With DFT-r2SCAN, we obtain for Y5Ir19P12 (space group P-62m) a volume of 15.2 Å³ per atom. With r2SCAN+U, we obtain for LiSrLa₃FeO₈ (space group Amm2, orthorhombic) a volume of 13.1 Å³ per atom. Calculations on La₃IrPd₂ (space group Cmmm, orthorhombic) with DFT-r2SCAN yield a volume of 24.1 Å³ per atom. With DFT-r2SCAN, we obtain for LiBa₂Pb₆ (space group Fm3̄m, cubic) a volume of 32.4 Å³ per atom. With r2SCAN+U, we obtain for K2FeAlB2P4O16(OH)2 (space group P1) a volume of 11.2 Å³ per atom. Calculations on Cs₂K₄Zn₂O₅ (space group C2/m, monoclinic) with DFT-r2SCAN yield a volume of 21.0 Å³ per atom. Calculations on Cs₃ScSe₃ (space group C2/m, monoclinic) with r2SCAN+rVV10 yield a volume of 40.9 Å³ per atom. Calculations on MnNb₃(PO₄)₆ (space group P1, triclinic) with r2SCAN+U yield a volume of 14.0 Å³ per atom.